TaVSi₄ (Cm, No. 8) was studied in DFT (r2SCAN), where its mean distance from the V site to its 11 nearest neighbours equals 2.639 Å.